{"compound": "GaAl6P2As5", "space_group": "R3m, no. 160", "system": "neutral As vacancy defect (VAs) (site 1 of 5), 42-atom cell", "method": "BEEF-vdW", "remark": "doubtful", "net spin magnetic moment per cell [μB]": 0.375, "largest local spin magnetic moment μ_spin [μB]": 0.044}
{"compound": "ordered Mg0.4Cd0.6S0.2Te0.8", "space_group": "Cm, no. 8", "system": "Cu on the Cd site (CuCd) (site 1 of 3), 1 in 9", "method": "PBEsol+D3(BJ)", "remark": "doubtful", "net spin magnetic moment per cell [μB]": 0.492, "largest local spin magnetic moment μ_spin [μB]": 0.109}
{"compound": "NaAgIn2Te4", "space_group": "I-42m, no. 121", "system": "Sn on the In site (SnIn), 1 in 10", "method": "r2SCAN", "remark": "doubtful: the k-mesh, or the interpolation on it, may be too coarse", "net spin magnetic moment per cell [μB]": 0.250, "largest local spin magnetic moment μ_spin [μB]": 0.036}
{"compound": "wolframite-type InVO4", "space_group": "P2/c", "system": "W substituting for V, 1 in 4", "method": "r2SCAN", "net spin magnetic moment per cell [μB]": 1, "largest local spin magnetic moment μ_spin [μB]": 0.384}
{"compound": "HgZn3S3Te", "space_group": "R3m", "system": "neutral S vacancy (site 1 of 3), 32-atom cell", "method": "HSE06", "remark": "doubtful: the k-mesh, or the interpolation on it, may be too coarse", "net spin magnetic moment per cell [μB]": 0.500, "largest local spin magnetic moment μ_spin [μB]": 0.054}
{"compound": "AgNCO", "space_group": "Cmcm, no. 63", "system": "Ti on the Ag site (TiAg), 8.33% Ti", "method": "vdW-DF2", "remark": "doubtful: the moment doesn't fit the electron count, so bands are partly filled on this k-mesh", "net spin magnetic moment per cell [μB]": 1.49, "largest local spin magnetic moment μ_spin [μB]": 1.199}
{"compound": "MgCoO3", "space_group": "R-3, no. 148", "system": "F on the O site (FO), 1 in 24", "method": "r2SCANh", "net spin magnetic moment per cell [μB]": 7, "largest local spin magnetic moment μ_spin [μB]": 0.910}
{"compound": "In2TeS4", "space_group": "I4/m, no. 87", "system": "neutral In vacancy defect (VIn), 28-atom cell", "method": "PBEsol", "net spin magnetic moment per cell [μB]": 2.974, "largest local spin magnetic moment μ_spin [μB]": 0.192}